Nb on W's site beside F on S's site in free-standing monolayer 2H-WS2 / HSE06 hybrid DFT (remark: such sites, shapes and spins missed their lab check) / d_min(Nb–F) in charge state 0: 2.24 Å / QB(Nb) at q = 0: 1.72 e / d_min(F–W) in charge state 0: 2.19 Å / QB(F) at q = 0: -0.74 e / total spin magnetization for charge state -1: 1 Bohr magnetons / d_min(Nb–F) in charge state -1: 2.17 Å